Calculated properties

α-cristobalite SiO2(101) with 4.9 single silanols per nm², band of the O-H stretch of weakly hydrogen-bonded OH bonded to Si (the lower in wavenumber of 2 such; 2 modes per cell) at the reacting site before the step O-H* + HfI4 → O-HfI3* + HI, 1.6 nm² cell
functional: r²SCAN+rVV10
⟨d⟩ of the stretching bonds: 0.968 Å
bond-projected interatomic force constant in Cartesian coordinates: 47.1 eV/Å²
d_HB(H···O): 2.30 Å